Computed values

With r²SCAN, we obtain for C interstitial at the (112) coherent twin boundary in W [Im-3m] a Bader charge of C at the lowest-energy site in the fault of -1.71 e, a shortest interatomic distance from C at its lowest-energy position in the fault of 2.045 angstrom, a carbon Bader net charge away from the fault (bulk-like site) of -1.67 e, a shortest interatomic distance to C at a site far from the fault of 1.895 angstrom and a V_rel (far from the fault) of 8.6 Å^3.
With B3LYP-D4/C-PCM, we obtain for the first TS of the aqueous Ge(SiH3)2F-SiH3 + HF reaction (Ge-Si bond breaking, cluster model of SiGe) (3 further explicit waters, etchant at 1 mol/L, associative path; at this point: Ge-F forms and H transfer) a distance between the central Ge and the leaving Si of 2.395 angstrom, a magnitude of the imaginary wavenumber of 421 cm-1, a length of the forming Ge–F bond of 2.400 angstrom and an angle of the bond being formed to the leaving-group bond of 82 degrees.